First-principles data

amorphous InGaZnO$_{4}$ with a low mass density of 5.24 g cm⁻³, O atom (bonded to 2 In and 1 Zn; 3.99 Å from the defect) at an O vacancy holding two H (charge 0; as two H on metals; the missing O was bonded to 2 Ga and 1 Zn; nearest metals Ga at 1.7 Å, Ga at 1.9 Å, Zn at 3.4 Å, In at 3.9 Å and Ga at 4.1 Å) by LAK on r²SCAN geometries (remark: such values missed their lab check; a learned potential made the glass) → ¹⁷O NMR quadrupolar coupling parameter C_Q 4.88 MHz